DFT results

We ran RPBE//rev-vdW-DF2 on the reaction SiH(CH3)3* → Si(CH3)3* + H* on Ru(0001) precovered with 11.8 Si per nm² (1.02 nm² cell) (remark: the surface itself rearranges; counts from the reactant's rearranged layer) and found that its transition-state energy relative to the gas-phase reactant is 0.59 eV.
We ran RPBE//rev-vdW-DF2 on the reaction CH3CH2CH3* → CH3CH2CH2* + H* on Mo(110) and found that its transition-state energy relative to the gas-phase reactant is 1.30 eV.